Calculated properties

Task: estimate the HSE03 result for a sheet of CoCrS2Br2 in P21/m (2 layers).
Answer: largest spin moment on one atom 3.103 μB

Task: estimate the DFT (r2SCAN) result for Mo2SeTe3 in P2/m (remark: doubtful: it includes the strain energy of another functional's geometry).
Answer: energy of formation -0.40 eV/atom

Q: What does DFT (PBEsol) give for the (110) face of Ru₂RhNi₂Al₅ in P4mm (8.4 Å thick layer)?
A: The computed band gap is 0.00 eV.

Task: estimate the DFT-LDA result for the (100) face of AgSbS in Pnma (18.5 Å thick layer) (remark: doubtful: it includes the strain energy of another functional's geometry).
Answer: surface energy 0.41 J/m2

Q: What does optPBE-vdW give for copper at the manganese position (Cu_Mn) in MnAlF₅ in Cmcm (1/6 substitution) (remark: doubtful: the moment doesn't fit the electron count, so bands are partly filled on this k-mesh)?
A: The net spin moment of the cell is 25.47 μB and the largest spin moment on one atom is 4.579 μB.

Q: What does DFT (PBEsol) give for Nb substituting for Ti in TiRuSi in Pnma (1 in 8)?
A: The density of states within about 0.4 eV of the Fermi level is 0.606 states/eV per atom.

Q: What does HSE12s give for a neutral silicon self-interstitial (Siᵢ) in Ca₂Pt₃PdSi₄ in C222 (30-atom supercell)?
A: The density of states within about 0.4 eV of the Fermi level is 0.300 states/eV per atom.

Task: estimate the hybrid DFT (HSE06) result for HfZr₃Ni₄Ga₂Sb₂ in C2.
Answer: density 8.340 g/cm³, mean distance to the nearest neighbour 2.553 Å, lattice constant a 8.448 Å, lattice constant b 11.94 Å, lattice constant c 5.974 Å and β of the conventional cell 135.0 °

Q: What does DFT (r2SCAN) give for O substituting for F in NiRhF6 in R-3 (4.17% O) (remark: doubtful: two programs disagree under PBEsol)?
A: The net spin moment of the cell is 11 μB.

Q: What does WC give for the (100) face of CaAl₂Se₄ in I422 (11.2 Å thick layer)?
A: The electron affinity is 3.44 eV.

Q: What does DFT (PBEsol) give for the (100) face of Sc₄Bi₂O in I4/mmm (8.6 Å thick layer)?
A: The work function is 3.47 eV.

Q: What does DFT (PBEsol) give for the (110) face of Sc₃Ir₂Ga₄ in C2/m (7.8 Å thick layer)?
A: The density of states within about 0.2 eV of the Fermi level is 0.652 states/eV per atom.